Simulation summary

We ran r²SCAN with spin–orbit coupling on rhombohedral ZnAlSbTe in R3m, no. 160 and found that its undoped Seebeck coefficient (900 K) is -291 μV/K.
When tetragonal Ag3SbSe4 in I-42m, no. 121 is calculated with r²SCAN with spin–orbit coupling (remark: The undoped crystal's own electrons and holes change the coefficient by 10 μV/K or more up to 10¹⁹ per cm³ at 300 K, up to 10²⁰ at 600 K and up to 10²⁰ at 900 K, and the second set's often at heavier doping and lower temperature too. Those values, of which some even have their sign reversed, hang on the gap, and on giving electrons and holes the same relaxation time. r2SCAN can close a real gap. HSE06 gives these bands a gap of 0.45 eV), the undoped Seebeck coefficient (a, 300 K) is -65 μV/K, the undoped Seebeck coefficient (a, 600 K) is -51 μV/K, the undoped Seebeck coefficient (a, 900 K) is -48 μV/K, the undoped Seebeck coefficient (c, 300 K) is -59 μV/K, the undoped Seebeck coefficient (c, 600 K) is -41 μV/K and the undoped Seebeck coefficient (c, 900 K) is -9 μV/K.
When Zr2TiPd4As4 in Pm is calculated with HSE06 with spin–orbit coupling, the undoped Seebeck coefficient (third, 300 K) is -8 μV/K, the undoped Seebeck coefficient (third, 600 K) is -13 μV/K and the undoped Seebeck coefficient (third, 900 K) is -21 μV/K.
When tetragonal ZnGa2Te4 (zinc gallium telluride) in P-42m, no. 111 is calculated with r²SCAN with spin–orbit coupling (remark: The undoped crystal's own electrons and holes change the coefficient by 10 μV/K or more up to 10¹⁸ per cm³ at 900 K, and the second set's often at heavier doping and lower temperature too. Those values hang on the gap, and on giving electrons and holes the same relaxation time. r2SCAN usually makes a gap too narrow. HSE06 gives these bands a gap of 1.08 eV), the undoped Seebeck coefficient (600 K) is -296 μV/K and the undoped Seebeck coefficient (900 K) is -214 μV/K.
We ran HSE06 with spin–orbit coupling on Pd2Sb in Cmc21 and found that its undoped Seebeck coefficient (c, 300 K) is -11 μV/K, its undoped Seebeck coefficient (c, 600 K) is -13 μV/K and its undoped Seebeck coefficient (c, 900 K) is -8 μV/K.
We ran r²SCAN with spin–orbit coupling on orthorhombic BaLaCuTe2Se in Cmcm, no. 63 (remark: The undoped crystal's own electrons and holes change the coefficient by 10 μV/K or more up to 10¹⁸ per cm³ at 900 K, and the second set's often at heavier doping and lower temperature too. Those values hang on the gap, and on giving electrons and holes the same relaxation time. r2SCAN usually makes a gap too narrow. HSE06 gives these bands a gap of 1.22 eV) and found that its undoped Seebeck coefficient (a, 600 K) is -209 μV/K, its undoped Seebeck coefficient (a, 900 K) is -215 μV/K, its undoped Seebeck coefficient (b, 600 K) is -62 μV/K, its undoped Seebeck coefficient (b, 900 K) is -77 μV/K, its undoped Seebeck coefficient (c, 600 K) is -366 μV/K and its undoped Seebeck coefficient (c, 900 K) is -308 μV/K.
When Ag2MgSnS4 in P-42m is calculated with HSE06 with spin–orbit coupling, the undoped Seebeck coefficient (a, 900 K) is -628 μV/K and the undoped Seebeck coefficient (c, 900 K) is -674 μV/K.
We ran r²SCAN+U with spin–orbit coupling on orthorhombic BaNiO2 in Cmcm, no. 63 and found that its undoped Seebeck coefficient (900 K) is 97 μV/K.